Simulation summary

antifluorite Na2S in Fm-3m, No. 225; DFT (r2SCAN); E_form: -1.27 eV atom⁻¹ [observed: formation enthalpy = -372 kJ/mol (cubic, 298 K)]
vanadium sulfide (V7S8) in P-1, No. 2; DFT (r2SCAN); E_form: -1.30 eV atom⁻¹
Ba6Zn7F26 in C2/m; DFT (r2SCAN); E_form: -3.35 eV atom⁻¹
lutetium scandium oxide (LuScO3) in Pnma, No. 62; DFT (r2SCAN); E_form: -3.82 eV atom⁻¹